Computed values

crystal	symmetry	functional	remark	ΔE_f [eV/atom]
lanthanum ruthenium silicide La2Ru5Si4	Fmmm, no. 69	LDA	doubtful: it includes the strain energy of another functional's geometry	-0.7
W3TaSe7Te	P3m1, no. 156	r2SCAN	doubtful: it includes the strain energy of another functional's geometry	-0.6
Sc6RuCo	I4/mmm	PBEsol	-	-0.2
ordered SnZr0.5Ti0.5O3	I4mm, no. 107	MACE-MPA-0 (machine-learned potential)	doubtful: it relaxed to a cell whose proportions differ from the given one's by over 8%	-2.5